Computed values

[rev-vdW-DF2] a-SiO2 with 4.1 surface OH sites per nm², band of the O-H stretch of hydrogen-bonded OH bonded to Ru and Si (one mode per cell) at the reacting site before the step O-H* + O-Ru(C5H5)* → (O)2Ru* + CpH (earlier: RuCp2 binds at O-H and loses Cp as CpH), cell area 1.5 nm² (remark: one small patch, and a learned potential made the glass): mean bond length ⟨r⟩ of the stretching bonds = 1.001 Å
[rev-vdW-DF2] H/Si(001)-(2×1) (fully covered apart from the reacting sites), band of the Si-Si stretch of SiH3 bonded to Si (mixed with the motion of the slab's own bonds; one mode per cell) at the reacting site after the step SiH3CH3(g) → SiH3* + CH3* (at the two atoms of one dimer (bare Si and bare Si)), cell area 2.4 nm² (remark: the product may have lower forms): mean bond length ⟨r⟩ of the stretching bonds = 2.346 Å
[r²SCAN+rVV10] clean Mo(110), band of the Al-C stretch of CH3 bonded to Al (mixed with the rock of CH3 bonded to Al; one mode per cell) at the reacting site after the step AlMe2(OiPr) → AlMe(OiPr)* + Me*, cell area 1.1 nm² (remark: the product may have lower forms): mean bond length ⟨r⟩ of the stretching bonds = 1.959 Å, bond-parallel Cartesian force constant k∥ between the two bonded atoms = 11.5 eV/Å², contribution of the assigned motion to the band = 63 %
[r²SCAN+rVV10] hydroxylated α-Al2O3(1-102), with 4.1 terminal OH and 4.1 bridging OH per nm², band of the O-H stretch of hydrogen-bonded OH bonded to three Al (4 modes per cell) at the reacting site before the step O-H* + HfCl4 → O-HfCl3* + HCl, 1.2 nm² cell: mean bond length ⟨r⟩ of the stretching bonds = 1.013 Å, bond-parallel Cartesian force constant k∥ between the two bonded atoms = 28.9 eV/Å², H···O hydrogen-bond length = 1.65 Å
[PBEsol] clean Rh(111), band of the antisymmetric Rh-C stretch of C bonded to O and three Rh (mixed with the skeletal bend at C bonded to O and three Rh; one mode per cell) at the reacting site after the step Ni(CO)4 → Ni(CO)3* + CO*, cell area 1.0 nm² (remark: the product may have lower forms): mean bond length ⟨r⟩ of the stretching bonds = 2.054 Å
[rev-vdW-DF2] β-Si3N4(0001) covered with NH2 (6.0 nm⁻²) and NH (6.0 nm⁻²), band of the antisymmetric Si-N stretch of NH bonded to two Si (2 modes per cell) at the reacting site before the step N-H* + MoCl5 → N-MoCl4* + HCl, cell area 1.5 nm²: mean bond length ⟨r⟩ of the stretching bonds = 1.718 Å
[r²SCAN+rVV10] NH2/H-terminated GaN(10-10) (one NH2 on each surface Ga, one H on each surface N), band of the symmetric N-H stretch of weakly hydrogen-bonded NH2 bonded to Ga (4 modes per cell) at the reacting site before the step N-H* + HfCl4 → N-HfCl3* + HCl, cell area 1.0 nm²: mean bond length ⟨r⟩ of the stretching bonds = 1.020 Å, bond-parallel Cartesian force constant k∥ between the two bonded atoms = 39.2 eV/Å², H···N hydrogen-bond length = 2.25 Å
[PBEsol] bare Ir(111), band of the symmetric C-H stretch of CH2 bonded to C and Ir (mixed with the antisymmetric C-H stretch of CH3 bonded to C; one mode per cell) at the reacting site after the step ZnEt2 → ZnEt* + Et*, 1.0 nm² cell (remark: the product may have lower forms): mean bond length ⟨r⟩ of the stretching bonds = 1.105 Å